Calculated properties

La₅Ge₃ (112̄2) surface (P6₃/mcm) by r2SCAN meta-GGA -> work function 2.95 eV
Hf₃C₂N (101̄3) surface (P3̄m1) by r2SCAN meta-GGA -> work function 3.42 eV
Mg₃Zn₃Ga₈ (112) surface (Immm) by r2SCAN meta-GGA -> work function 4.08 eV
La3Ni2Si3 (Cmcm), (010) surface, no spin by r2SCAN meta-GGA -> work function 2.12 eV
Ca3Pt2Ga2 (Pbcm), (110) surface by r2SCAN meta-GGA -> work function 3.14 eV
Sc₂Ir₃Al (010) surface (Cmmm) by r2SCAN meta-GGA -> work function 4.15 eV
Cu₂GeTe₂S (010) surface (Imm2) by r2SCAN+rVV10 -> work function 4.93 eV
Nb5V2 (I4/mmm), (110) surface by r2SCAN meta-GGA -> work function 4.46 eV
MgPd₂In₃ (310) surface (Cmcm) by r2SCAN meta-GGA -> work function 3.93 eV
LiGaGe (213̄0) surface (P6₃mc) by r2SCAN meta-GGA -> work function 3.89 eV
ZrTiIr (112) surface (Pnma) by r2SCAN meta-GGA -> work function 3.98 eV
V3W4Mo4 (C2/m), (331) surface by r2SCAN meta-GGA -> work function 4.11 eV
ThSnSe (001) surface (P4/nmm) by r2SCAN+rVV10 -> work function 3.76 eV
SrPd2Ga2 (P4/nmm), (201) surface by r2SCAN meta-GGA -> work function 3.41 eV
SrLaIn (112̄3) surface (P6₃/mmc) by r2SCAN meta-GGA -> work function 2.75 eV
BaAu₂Bi₂ (111) surface (P2₁/m) by r2SCAN meta-GGA -> work function 3.93 eV
Sc₂TiIr₅B₂ (311) surface (P4/mbm) by r2SCAN meta-GGA -> work function 4.37 eV
BiSc₃Te₂ (010) surface (Immm) by r2SCAN+rVV10 -> work function 3.48 eV
Zr₃SbN (130) surface (Cmcm) by r2SCAN meta-GGA -> work function 3.70 eV
La₂Ni₂Ag (112) surface (Immm), ISPIN = 1 by r2SCAN+rVV10 -> work function 2.96 eV
Ti5Ga4 (P63/mcm), (10-12) surface by r2SCAN meta-GGA -> work function 4.00 eV
ScZr2Si2 (P4/mbm), (110) surface by r2SCAN meta-GGA -> work function 3.06 eV
LiTeBr₄ (131) surface (Cccm) by r2SCAN+rVV10 -> work function 5.91 eV
Ta₄VSi₃ (112) surface (I4/mcm) by r2SCAN meta-GGA -> work function 3.97 eV
Ti₂TcCo (210) surface (Fm3̄m) by r2SCAN meta-GGA -> work function 3.96 eV
TmPt₃Si₂ (101) surface (Imma) by r2SCAN meta-GGA -> work function 4.45 eV
Sr₂Pd₃Sb₂As (112) surface (Immm) by r2SCAN meta-GGA -> work function 3.79 eV
CaGaP (001) surface (P4/nmm) by r2SCAN meta-GGA -> work function 3.86 eV
Na₆CuGe₂ (0001) surface (R3̄m) by r2SCAN meta-GGA -> work function 2.14 eV
Sc3MoN4 (C2/m), (101) surface by r2SCAN meta-GGA -> work function 2.64 eV
ZrMoN2 (Pnma), (012) surface by r2SCAN meta-GGA -> work function 3.84 eV
MnP-type PdSi (Pnma), (011) surface by r2SCAN meta-GGA -> work function 4.80 eV